formula, space group, case, method, effective mass of electrons [m_e]
TaNbO5, Pmc21, "-4.5% uniaxial strain along [100], other dimensions held", GGA-PBE, 0.58